First-principles data

At the HSE06 level, CuHg2GaSe4 (I-42m) shows a formation enthalpy of -0.46 eV atom⁻¹.
According to r2SCAN+rVV10, CuSc6S8 (Fm-3m) has a formation enthalpy of -1.98 eV atom⁻¹.
At the r2SCAN+rVV10 level, CdGeTe2 (Pnma) shows a formation enthalpy of -0.20 eV atom⁻¹.
According to r2SCAN+rVV10, Ag3NOF10 (P1) has a formation enthalpy of -1.04 eV atom⁻¹.
At the PBEsol level, CuBe (P4/nmm) shows a formation enthalpy of -0.06 eV atom⁻¹.
When CuFeO2 (R-3m) is measured, the formation enthalpy is -127.3 kcal/mol (single crystal, 298 K). At the r2SCAN+U level, CuFeO2 (I-42d) shows a formation enthalpy of -1.14 eV atom⁻¹.
At the r2SCAN level, Ge2Nb2N5 (P-3m1) shows a formation enthalpy of -0.61 eV atom⁻¹.
According to r2SCAN, Mg2HfTi2C2O3 (R-3m) has a formation enthalpy of -2.14 eV atom⁻¹.
According to r2SCAN, WReRu (Cmcm) has a formation enthalpy of 0.07 eV atom⁻¹.
According to vdW-DF-cx, TaOBr2 (C2/m) has a formation enthalpy of -1.36 eV atom⁻¹.
At the PBEsol level, YZrTaN4 (Pnma) shows a formation enthalpy of -1.51 eV atom⁻¹.
Measurements on Li2Te (Fm-3m) find a formation enthalpy of -85 kcal/mol, or -1.23 eV/atom (298 K). According to HSE06, Li2Te (Pnma) has a formation enthalpy of -1.13 eV atom⁻¹.
According to r2SCAN+rVV10, CsAgSnTe3 (C2/c) has a formation enthalpy of -0.51 eV atom⁻¹.
According to r2SCAN, GdSiBO5 (P31) has a formation enthalpy of -3.20 eV atom⁻¹.
According to r2SCAN, Mg3MoAs2S2 (P63/mmc) has a formation enthalpy of -1.05 eV atom⁻¹.
At the SCAN level, Bi2Sn2O7 (I-42d) shows a formation enthalpy of -1.54 eV atom⁻¹.